First-principles data

formula, symmetry, case, theory, remark, isotropic ²⁷Al hyperfine coupling a [MHz], axial ²⁷Al hyperfine coupling b (A∥ = a + 2b) [MHz]
wurtzite AlN, "P6_3mc, no. 186", "defect pair of a substitutional Ga impurity at the Al site and the Al vacancy, charge -1, spin 1, about C1 symmetry, nucleus: Al with 4 N at 1.87 to 1.89 Å, 1.87 Å from the atom with the most spin", r2SCAN on HSE06 geometries, the isotropic part lacks core polarization, -14.0, 0.44
α-Al2O3, "R-3c, no. 167", "defect pair of a substitutional Si impurity at the Al site and a substitutional Y impurity at the Al site, charge 0, spin 1/2, about C3 symmetry, nucleus: Al with 6 O at 1.83 to 2.01 Å, 3.39 Å from the atom with the most spin, mean of 3 alike", r2SCAN on HSE06 geometries, this charge is never the stable one; the isotropic part lacks core polarization, 6.85, 0.60